Crystal, System, Theory, VBM depth below vacuum [eV]
wurtzite-derived zinc silicon nitride, "(100) surface, film thickness 13.1 Å", PBE, 5.46